compound & space group & theory & G [GPa] & modulus of elasticity in tension [GPa] \\
\hline
Ba$_{3}$TiO$_{4}$(O$_{2}$) & R3c & DFT-r2SCAN & 18 & 49 \\